Calculations on Pt12GaSn3 (P4/mmm) with DFT-r2SCAN yield a plasma frequency of 2.06 eV, a root-mean-square Fermi velocity of 2.76 ×10⁵ m/s, a ρ0λ product of 34.6 ×10⁻¹⁶ Ω m², a ħω_p,min of 1.30 eV, a maximum Drude plasma frequency of 2.36 eV and a ρλ along the most favorable axis of 26.9 ×10⁻¹⁶ Ω m².